When the (100) surface of Zr2Ni2Ag [P4/mbm] (10.5 Å film) is calculated with r2SCAN+rVV10, the surface energy is 2.3 J/m².
When Ca2ZnNSb [P4/mmm, no. 123] is calculated with LDA, the density of states within about 0.4 eV of the Fermi level is 0.124 states/eV per atom.
We ran HSE on Fr3Cu2AgSb2 [C2/m] and found that its mean distance from Ag to its 2 nearest neighbours is 2.709 Å and its mean distance from Cu to its 2 nearest neighbours is 2.527 Å.
We ran r²SCAN on Ni-site Si (Si_Ni) in Zr3NiO [Cmcm, no. 63] (1 in every 6 substituted) and found that its lattice constant a is 3.381 Å, its lattice constant b is 10.97 Å, its lattice constant c is 8.706 Å, its mean distance from the doped site to its 6 nearest neighbours is 2.707 Å and its change in volume per atom is 0.698 %.